Within HSE06 with spin-orbit coupling where it matters, ZnAlAsSe (R3m) (carriers: electrons) is found to have a conduction-band effective mass of 0.15 m0.
monoclinic Ga4Se7Sr (Pc) (carriers: electrons) was studied in HSE06 with spin-orbit coupling where it matters, over all directions, where its conduction-band effective mass equals 0.20 m0.
Cd2TeSe (P-4m2) was studied in r2SCAN+rVV10, without spin-orbit coupling, over all directions, where its conduction-band effective mass equals 0.10 m0.
Within HSE06 with spin-orbit coupling where it matters, over all directions, rhombohedral ordered InSe0.75S0.25 (R3m) (carriers: electrons) is found to have a conduction-band effective mass of 0.15 m0.
Within HSE06 with spin-orbit coupling where it matters, over all directions, rhombohedral As2BaGa2O7 (R32) is found to have a conduction-band effective mass of 1.86 m0.
chalcopyrite CdSb2Si was studied in HSE06 with spin-orbit coupling where it matters, over all directions, where its conduction-band effective mass equals 0.07 m0.